Simulation summary

Task: estimate the binary-encounter-Bethe (BEB) theory on G0W0 levels//ωB97X-D3(BJ) result for gaseous Mg(CF3)Cl (name: chloro(trifluoromethyl)magnesium) (remark: not checked against measurements).
Answer: electron-impact ionisation rate coefficient for Maxwellian electrons at kT = 2 eV 1.4e-16 m³/s, electron-impact ionisation rate coefficient for Maxwellian electrons at kT = 3 eV 1.4e-15 m³/s, electron-impact ionisation rate coefficient for Maxwellian electrons at kT = 5 eV 1.1e-14 m³/s and electron-impact ionisation rate coefficient for Maxwellian electrons at kT = 10 eV 6.5e-14 m³/s

Task: estimate the binary-encounter-Bethe (BEB) theory on G0W0 levels//ωB97X-D3(BJ) result for gaseous YCl2(NEtMe) (name: dichloro(ethylmethylamido)yttrium) (remark: not checked against measurements).
Answer: electron-impact ionisation rate coefficient for Maxwellian electrons at kT = 2 eV 6.5e-16 m³/s, electron-impact ionisation rate coefficient for Maxwellian electrons at kT = 3 eV 5.2e-15 m³/s, electron-impact ionisation rate coefficient for Maxwellian electrons at kT = 5 eV 3.3e-14 m³/s and electron-impact ionisation rate coefficient for Maxwellian electrons at kT = 10 eV 1.7e-13 m³/s

Q: What does binary-encounter-Bethe (BEB) theory on G0W0 levels//ωB97X-D3(BJ) give for gaseous Hf(NHtBu)(OMe)3 (name: (tert-butylamido)trimethoxohafnium) (remark: not checked against measurements)?
A: The electron-impact ionisation rate coefficient for Maxwellian electrons at kT = 2 eV is 8.8e-16 m³/s, the electron-impact ionisation rate coefficient for Maxwellian electrons at kT = 3 eV is 6.9e-15 m³/s, the electron-impact ionisation rate coefficient for Maxwellian electrons at kT = 5 eV is 4.4e-14 m³/s and the electron-impact ionisation rate coefficient for Maxwellian electrons at kT = 10 eV is 2.3e-13 m³/s.

Q: What does binary-encounter-Bethe (BEB) theory on G0W0 levels//ωB97X-D3(BJ) give for gaseous HNEt2 (name: diethylamine) (remark: not checked against measurements)?
A: The electron-impact ionisation rate coefficient for Maxwellian electrons at kT = 2 eV is 3.1e-16 m³/s, the electron-impact ionisation rate coefficient for Maxwellian electrons at kT = 3 eV is 2.6e-15 m³/s, the electron-impact ionisation rate coefficient for Maxwellian electrons at kT = 5 eV is 1.8e-14 m³/s and the electron-impact ionisation rate coefficient for Maxwellian electrons at kT = 10 eV is 9.7e-14 m³/s.